First-principles data

(0001) surface of β-Si3N4 bearing 6.0 NH2 and 6.0 NH per square nanometer, band of the symmetric C-H stretch of CH3 bonded to C (one mode per cell) at the reacting site after the step N-H* + Si(nPr)(OMe)3 → N-Si(nPr)(OMe)2* + MeOH, 1.5 nm² per periodic cell / PBEsol (remark: such values missed their lab check in r2SCAN+rVV10; the product may have lower forms) / vibrational frequency in the harmonic approximation: 2933 cm-1
amorphous InGaO_x (In/Ga = 3/1), In atom (bonded to 5 O; 2.57 Å from the defect) at interstitial H (charge -1; as a hydroxyl; nearest metals In at 2.6 Å, In at 2.6 Å, In at 3.0 Å, In at 3.0 Å and Ga at 3.2 Å) / LAK on r²SCAN geometries (remark: such values missed their lab check, which had only other elements; a learned potential made the glass; it may ionize in a larger cell; metals trap two of the electrons, and in HSE06 such forms are almost never as stable as charge +1; includes a lasting rearrangement of the glass) / C_Q(¹¹⁵In): -210 MHz
wurtzite AlN [P63mc], Be on Al's site next to Hf on Al's site, in its lowest form at each charge / r2SCAN (remark: not checked against measurements) / transition level ε(0/-1) measured from the VBM: 4.76 eV / pressure derivative of the (0/-1) level position above the valence-band maximum: 12 meV/GPa / d(EC − ET)/dp, 0/-1 level: 30 meV/GPa
amorphous GaZnO_x (Ga/Zn = 1/5), O atom (bonded to 4 Zn; 3.83 Å from the defect) at interstitial H (charge -1; as H on metal; nearest metals Zn at 1.6 Å, Zn at 1.7 Å, Zn at 3.1 Å, Zn at 3.5 Å and Ga at 3.5 Å) / HSE06 on r²SCAN geometries (remark: such values missed their lab check; a learned potential made the glass; usually not the lowest form at this charge; includes a lasting rearrangement of the glass; the sign means little, as η is near 1) / C_Q(¹⁷O): -2.53 MHz
amorphous In-Ga-Zn-O (In:Ga:Zn = 2:3:1), Ga atom (with a share of the trapped electrons; neighbours O at 1.89, 1.91 and 1.96 Å; nearest metal Ga at 2.49 Å; 2.65 Å from the defect) at interstitial H (charge -1; as a hydroxyl; nearest metals In at 2.3 Å, Ga at 2.5 Å, Ga at 2.6 Å, Ga at 2.7 Å and Zn at 3.0 Å) / HSE06 ΔSCF on r²SCAN geometries (remark: not checked against measurements; a learned potential made the glass; metals trap two of the electrons, and in HSE06 such forms are almost never as stable as charge +1; includes a lasting rearrangement of the glass; without the cell's charged background, about 0.2 eV higher per unit of positive charge) / XPS chemical shift ΔEb of the Ga 2p level relative to its mean in the defect-free film: -0.43 eV
reaction Al(CH3)2ClI* + Cu* → Al(CH3)ClI* + Cu(CH3)* on Al/Cu-terminated η2-CuAl(001) (axes b < c < a) / r²SCAN+rVV10//rev-vdW-DF2 (remark: this method puts whole depositions too far uphill) / surface reaction energy ΔE, each adsorbate in its own cell: -0.90 eV
gaseous NiMe, name: methylnickel / G0W0@ωB97X-D3(BJ)//ωB97X-D3(BJ) (remark: not checked against measurements) / binding energy of occupied level 1 counted down from the HOMO, degenerate levels counted once: 7.6 eV / binding energy of occupied level 2 counted down from the HOMO, degenerate levels counted once: 8.3 eV / binding energy of occupied level 3 counted down from the HOMO, degenerate levels counted once: 8.9 eV / binding energy of occupied level 4 counted down from the HOMO, degenerate levels counted once: 9.9 eV / binding energy of occupied level 5 counted down from the HOMO, degenerate levels counted once: 10.0 eV / binding energy of occupied level 6 counted down from the HOMO, degenerate levels counted once: 10.6 eV
reaction of NH2OH with GeH3(GeH3) in water to give GeH2(GeH3)(ONH2) and H2, solutes in molecular (undissociated) form, 1 M in pure water, implicit solvation only / LC-ωPBE-D3(BJ)/SMD//B3LYP-D4 (remark: checked against only a few measurements) / ΔG of reaction (25 °C): 15.4 kJ mol⁻¹
low-density non-crystalline InGaZnO4 (mass density 5.24 g/cm³), O atom (bonded to 1 In and 2 Ga; 3.67 Å from the defect) at interstitial H (charge +1; as a hydroxyl; nearest metals Ga at 2.4 Å, In at 2.6 Å, Zn at 2.7 Å, Ga at 2.9 Å and Zn at 3.4 Å) / r2SCAN (remark: not checked against measurements; a learned potential made the glass; without the cell's charged background, about 0.2 eV higher per unit of positive charge; with the core hole its sign may differ) / initial-state ΔBE(O 1s) vs. the O mean in the defect-free film: 0.55 eV / initial-state contribution to the O 1s binding energy shift, referenced to the same atom with no defect present: 0.12 eV
H2O2/HF(aq) oxidation of Si(OH)3-H (Si-H bond), 3 additional explicit water molecules, 1 M preassociated etchant, stepwise oxidation / B3LYP-D4/C-PCM (remark: this method missed its lab check) / ΔG at 25 °C from the lower to the upper of the two points defining the ωB97M-V barrier: 95.3 kJ mol⁻¹
amorphous In-Ga-Zn oxide (In:Ga:Zn = 1:3:6), O atom (bonded to 1 Ga and 2 Zn at 1.83 to 1.96 Å), defect-free, quenched sample 5 / HSE06 on r²SCAN geometries (remark: such values missed their lab check; a learned potential made the glass) / C_Q(¹⁷O): -4.22 MHz
magnesium- and hafnium-codoped wurtzite AlN, with 8.33% and 8.33% of cation sites occupied, respectively, (0001) film, equibiaxial strain 0%, one SQS realization (Al40Mg4Hf4N48), lowest unconstrained path found for polarization switching in 48 f.u. / r²SCAN+rVV10 / volume per cation site (TS): 22.03 Å3 / axial ratio c/a at the transition state: 1.595 / calculated band gap (at the transition state): 3.10 eV